DFT results

Ca6Mg5Al (C2/m), Mn substituting for Mg (site 1 of 3), 1 in 10
functional: HSE
density of states within about 0.4 eV of the Fermi level: 0.573 states/eV per atom
spin polarisation near the Fermi level: -0.74 %
net spin moment of the cell: 4.523 μB
largest spin moment on one atom: 4.883 μB

Fe4MnO8Zn (F-43m, No. 216)
functional: r²SCAN
density of states within about 0.4 eV of the Fermi level: 0.308 states/eV per atom
spin polarisation near the Fermi level: 40.01 %
largest spin moment on one atom: 4.213 μB

Ag7Au (Fm-3m, No. 225)
functional: GGA-PBEsol
density of states within about 0.4 eV of the Fermi level: 0.269 states/eV per atom

YRu2Zn2C (P4/mmm)
functional: GGA-PBEsol
density of states within about 0.4 eV of the Fermi level: 0.473 states/eV per atom

Al3CuGa4La2 (P-4m2, No. 115)
functional: HISS
remark: doubtful: the average over energy may be far from the value at the Fermi level itself, and can even change the other way
density of states within about 0.4 eV of the Fermi level: 0.217 states/eV per atom

HfNi2Rh (P4/mmm, No. 123), neutral vacant Hf site, 32-atom cell
functional: GGA-PBEsol
density of states within about 0.4 eV of the Fermi level: 1.074 states/eV per atom
spin polarisation near the Fermi level: -14.20 %
net spin moment of the cell: 3.914 μB
largest spin moment on one atom: 0.284 μB

vanadium aluminum carbide MAX phase, vanadium-site Bi, 1 in 16
functional: r²SCAN
density of states within about 0.4 eV of the Fermi level: 0.578 states/eV per atom

Cl12Sc7 (R-3, No. 148), Sc-site Y (6-fold site), 1 in 14
functional: HSE
density of states within about 0.4 eV of the Fermi level: 0.447 states/eV per atom

TiCoGe (Pnma)
functional: GGA-PBEsol
density of states within about 0.4 eV of the Fermi level: 0.769 states/eV per atom
shear modulus (Hill average): 85.46 GPa
Young's modulus (Hill average): 221.4 GPa
Poisson's ratio (Hill average): 0.295
longitudinal speed of sound in a polycrystal: 6.288 km/s
transverse speed of sound in a polycrystal: 3.390 km/s

MoNb2S8V (P-6m2, No. 187), S-site Se (site 2 of 4), 1 in 24
functional: r2SCAN+D3(BJ)-ATM
density of states within about 0.4 eV of the Fermi level: 0.283 states/eV per atom
spin polarisation near the Fermi level: -35.16 %
net spin moment of the cell: 7.665 μB
largest spin moment on one atom: 1.019 μB

AlMg14Sn (Amm2, No. 38), neutral Al antisite on the Mg site (site 2 of 7), 32-atom cell
functional: HSE
remark: doubtful
density of states within about 0.4 eV of the Fermi level: 0.364 states/eV per atom

Ba2GaSn6 (Fm-3m, No. 225), Ga-site Si, 1 in 4
functional: HSE
density of states within about 0.4 eV of the Fermi level: 0.438 states/eV per atom

Al2AsSb (Cm)
functional: HSE
density of states within about 0.4 eV of the Fermi level: 0.244 states/eV per atom

CoFe4Ga2 (R-3m, No. 166)
functional: r2SCAN+rVV10
density of states within about 0.4 eV of the Fermi level: 0.630 states/eV per atom
spin polarisation near the Fermi level: -42.44 %
largest spin moment on one atom: 2.714 μB

Ca3Ir2Zn3 (Cmcm, No. 63)
functional: GGA-PBEsol
density of states within about 0.4 eV of the Fermi level: 0.402 states/eV per atom
shear modulus (Hill average): 24.52 GPa
Young's modulus (Hill average): 64.71 GPa
Poisson's ratio (Hill average): 0.320
longitudinal speed of sound in a polycrystal: 3.612 km/s
transverse speed of sound in a polycrystal: 1.861 km/s

CaIn2Pt4Y (P-6m2, No. 187), neutral In antisite on the Y site, 32-atom cell
functional: r2SCAN+SOC
density of states within about 0.4 eV of the Fermi level: 0.424 states/eV per atom

FeB (Cmcm), Zr substituting for Fe, 1 in 12
functional: rMS-RPBEl
density of states within about 0.4 eV of the Fermi level: 0.544 states/eV per atom
spin polarisation near the Fermi level: -29.93 %
net spin moment of the cell: 13.82 μB
largest spin moment on one atom: 1.484 μB

tungsten diphosphide (C2/m, No. 12), P-site Si (8-fold site), 1 in 24
functional: optB88-vdW
density of states within about 0.4 eV of the Fermi level: 0.337 states/eV per atom

Nb3W13 (Amm2, No. 38)
functional: r²SCAN
density of states within about 0.4 eV of the Fermi level: 0.383 states/eV per atom

TiS (P63/mmc)
functional: LAK
density of states within about 0.4 eV of the Fermi level: 0.604 states/eV per atom

MoN4TiV2 (P3m1, No. 156), Mo-site W, 1 in 4
functional: HSE
density of states within about 0.4 eV of the Fermi level: 0.251 states/eV per atom

Cr5V (Cmmm, No. 65), neutral vacant Cr site (next to 4 Cr and 4 V), 24-atom cell
functional: vdW-DF-C09
density of states within about 0.4 eV of the Fermi level: 0.741 states/eV per atom

ordered Hf0.75Ti0.25Mo2 (P-4m2, No. 115)
functional: vdW-DF
density of states within about 0.4 eV of the Fermi level: 0.646 states/eV per atom

CuPZr2 (Amm2, No. 38), Cu-site Mn, 1 in 7
functional: HSE
density of states within about 0.4 eV of the Fermi level: 0.460 states/eV per atom